Simulation summary

HSEsol run on Ta5W4Ru, (110) film, about 9 Å thick, with Ni for the outermost Ru finished: density of states N(E) averaged over approximately E_F ± 0.2 eV = 0.604 states/eV per atom
HSE run on TiCu₂Al (P6₃/mmc, no. 194), (101̄0) face, t_film = 7.1 Å finished: density of states N(E) averaged over approximately E_F ± 0.2 eV = 0.394 states/eV per atom